First-principles data

- interstitial O near the interface of amorphous HfO2 on amorphous InGaZnO4, 0.7 Å into the amorphous InGaZnO4 from interface 2, bonded to 1 Hf + 1 In + 1 O at charge +1, bonded to 2 Hf + 1 In at charge -2: HISS (remark: one site in one model; one charge is only metastable; the glass itself may hold the carrier; the same calculation in HSE06 missed its lab check) transition level above valence band of amorphous InGaZnO4 (0/-1) 3.61 eV
- defect complex of an O vacancy and 2 N substituted for 2 adjoining O in the vicinity of the a-SiO2–a-InGaZnO4 interface (structural model 2), 0.5 Å into the a-InGaZnO4 from interface 2: r2SCAN (remark: one site in one model; the glass itself may hold the carrier; involves a charge at which two N have bonded as N2 or its anion; the defect moves or rebonds away from this site; a nearby site is lower; a lower state of another sort isn't counted; includes a wider rearrangement of the stack; an unsure charge correction; the same calculation in HSE06 missed its lab check) transition level above valence band of amorphous InGaZnO4 (+5/+3) 0.98 eV
- extra F atom at an interstitial site near the amorphous Al2O3/amorphous InGaZnO4 interface, 6.3 Å deep in a-InGaZnO4 from interface 2, 2 In bonded in charge state +1, 2 In + 1 Zn bonded in charge state -1: HSE06 (remark: one site in one model; a metastable level; includes a wider rearrangement of the stack; the defect moves or rebonds away from this site; not converged with the cell's size; its depth differs with its charge; this method missed its lab check) transition level above valence band of amorphous InGaZnO4 (0/-1) 0.78 eV, transition level below conduction band of amorphous InGaZnO4 (0/-1) 1.84 eV, transition level above valence band of amorphous Al2O3 (0/-1) 0.71 eV, transition level below conduction band of amorphous Al2O3 (0/-1) 4.72 eV